Calculated properties

* UOSe in P4/nmm, Vac(U)×, supercell size: 24 atoms: LDA+U (remark: doubtful) DOS near EF (about ±0.4 eV) 0.357 states/eV per atom, DOS spin polarization near EF 18.95 %
* NbWTi2O8 in Cmm2, neutral O vacancy (site 1 of 4), 24-atom cell: GGA-PBEsol DOS near EF (about ±0.4 eV) 0.570 states/eV per atom
* Ba2IrCu in R3m: r2SCAN+rVV10 DOS near EF (about ±0.4 eV) 0.648 states/eV per atom
* Zr2PtGa2 in P4/mbm, Vac(Pt)×, supercell size: 30 atoms: GGA-PBEsol DOS near EF (about ±0.4 eV) 0.527 states/eV per atom
* tetragonal Cr2B, O(B), O doping level: 12.5%: GGA-PBEsol DOS near EF (about ±0.4 eV) 0.869 states/eV per atom
* Ti2NbVPt12 in I4/mmm: r²SCAN DOS near EF (about ±0.4 eV) 0.585 states/eV per atom, DOS spin polarization near EF 30.52 %, maximum local spin moment 2.017 μB, energy relative to the composition-weighted average of TiVPt6 and TiNbPt6 in their P4/mmm forms -22.72 meV per atom
* HfTi3As2P2 in P3m1, Se(P) (next to 6 Ti), 1 of 8 replaced: r2SCAN-L DOS near EF (about ±0.4 eV) 0.417 states/eV per atom
* La2Pd3AuGa4 in P-4m2, neutral Au-on-La antisite, 30-atom cell: r²SCAN DOS near EF (about ±0.4 eV) 0.545 states/eV per atom